Calculated properties

compound  space group  theory  result
orthorhombic Ga2SiF6  No. 58  r2SCAN  average phonon frequency of the Ga atoms 89 cm⁻¹; average phonon frequency of the Si atoms 547 cm⁻¹; average phonon frequency of the F atoms 327 cm⁻¹
trigonal Ba3PdSn2O9  No. 164  r2SCAN  average phonon frequency of the Ba atoms 114 cm⁻¹; average phonon frequency of the Pd atoms 244 cm⁻¹; average phonon frequency of the Sn atoms 214 cm⁻¹; average phonon frequency of the O atoms 355 cm⁻¹